Task: estimate the PBEsol result for HfVO4(001) in Pmmm (10.0 Å film).
Answer: density of states within about 0.2 eV of the Fermi energy 0.323 states/eV per atom, spin polarisation near the Fermi level 100 % and largest atomic spin magnetic moment 1.062 Bohr magnetons